[r²SCAN] tetragonal Ni4PdCoPt2Si4 (space group I4mm): crystal density = 10.22 g/cm^3, mean nearest-neighbour (NN) spacing = 2.296 Å, a = 4.944 Å, lattice parameter c = 12.00 Å, average bond length from Pd to its 13 closest atoms = 2.743 Å, average bond length from Co to its 13 closest atoms = 2.732 Å
[r²SCAN] rhombohedral Al9PdAg5 (space group R3): crystal density = 5.692 g/cm^3, mean nearest-neighbour (NN) spacing = 2.552 Å, a = 7.517 Å, lattice parameter c = 15.89 Å, average bond length from Ag to its 11 closest atoms = 2.787 Å, average bond length from Pd to its 11 closest atoms = 2.735 Å
[HSE06] La3LuO6 (space group Cm): crystal density = 7.344 g/cm^3, mean nearest-neighbour (NN) spacing = 2.305 Å, a = 13.65 Å, unit-cell parameter b = 3.904 Å, lattice parameter c = 6.564 Å, lattice parameter β (conventional cell) = 117.2 degrees
[r²SCAN] hexagonal HfBC (space group P-6m2): crystal density = 11.91 g/cm^3, mean nearest-neighbour (NN) spacing = 1.972 Å, average bond length from B to its 3 closest atoms = 1.689 Å, average bond length from C to its 3 closest atoms = 1.689 Å
[r²SCAN] monoclinic K4RbCsBr6 (space group C2/m): crystal density = 3.035 g/cm^3, mean nearest-neighbour (NN) spacing = 3.343 Å, a = 25.00 Å, unit-cell parameter b = 4.780 Å, lattice parameter c = 8.290 Å, lattice parameter β (conventional cell) = 109.3 degrees
[r²SCAN] TiVNi2Ge4 (space group I4/mmm): crystal density = 7.725 g/cm^3, mean nearest-neighbour (NN) spacing = 2.635 Å, a = 5.588 Å, lattice parameter c = 6.977 Å, average bond length from Ge to its 12 closest atoms = 2.688 Å
[r²SCAN] monoclinic TiHf2N2 (space group C2/m): crystal density = 11.09 g/cm^3, mean nearest-neighbour (NN) spacing = 2.110 Å, a = 10.03 Å, unit-cell parameter b = 4.597 Å, lattice parameter c = 6.150 Å, lattice parameter β (conventional cell) = 113.9 degrees
[r2SCAN+D3(BJ)] triclinic IrLi2Br2Cl4 (space group P-1): crystal density = 4.368 g/cm^3, mean nearest-neighbour (NN) spacing = 2.393 Å, a = 6.196 Å, unit-cell parameter b = 6.283 Å, lattice parameter c = 6.676 Å, average bond length from Cl to its 3 closest atoms = 2.436 Å
[r²SCAN] C15 Ir2Zr: crystal density = 15.63 g/cm^3, mean nearest-neighbour (NN) spacing = 2.764 Å, a = 7.394 Å, average bond length from Ir to its 6 closest atoms = 2.614 Å; vs observed: a = 7.359 Å (C15)
[PBEsol] orthorhombic PdNi3Y4As4 (space group Pmm2): crystal density = 7.148 g/cm^3, mean nearest-neighbour (NN) spacing = 2.546 Å, a = 4.063 Å, unit-cell parameter b = 7.579 Å, lattice parameter c = 7.075 Å, average bond length from Pd to its 12 closest atoms = 3.096 Å
[HSE06] rhombohedral TiHfCd2O6 (space group R3): crystal density = 7.275 g/cm^3, mean nearest-neighbour (NN) spacing = 2.015 Å, a = 5.375 Å, lattice parameter c = 14.97 Å, average bond length from Hf to its 6 closest atoms = 2.078 Å, average bond length from Ti to its 6 closest atoms = 1.983 Å
[r²SCAN] orthorhombic Al2Cu2Pt3Pd (space group Fmm2): crystal density = 13.22 g/cm^3, mean nearest-neighbour (NN) spacing = 2.624 Å, a = 5.704 Å, unit-cell parameter b = 6.789 Å, lattice parameter c = 11.33 Å, average bond length from Pt to its 12 closest atoms = 2.701 Å
[PBEsol] monoclinic GeSbTe3 (space group C2/m): crystal density = 6.643 g/cm^3, mean nearest-neighbour (NN) spacing = 2.961 Å, a = 23.15 Å, unit-cell parameter b = 4.141 Å, lattice parameter c = 6.021 Å, lattice parameter β (conventional cell) = 90.07 degrees
[PBEsol] tetragonal GaAlZn2Mg12 (space group P4/mmm): crystal density = 2.693 g/cm^3, mean nearest-neighbour (NN) spacing = 3.038 Å, a = 6.087 Å, lattice parameter c = 8.637 Å, average bond length from Al to its 12 closest atoms = 3.056 Å, average bond length from Ga to its 12 closest atoms = 3.053 Å
[r²SCAN] FeCoPd2Ni5 (space group Cm): crystal density = 9.725 g/cm^3, mean nearest-neighbour (NN) spacing = 2.480 Å, a = 10.94 Å, unit-cell parameter b = 3.567 Å, lattice parameter c = 5.723 Å, lattice parameter β (conventional cell) = 108.3 degrees
[HSE06] Cu3AgCd2Ge2S4Se4 (space group C2): crystal density = 5.152 g/cm^3, mean nearest-neighbour (NN) spacing = 2.352 Å, a = 8.099 Å, unit-cell parameter b = 11.06 Å, lattice parameter c = 8.010 Å, lattice parameter β (conventional cell) = 90.27 degrees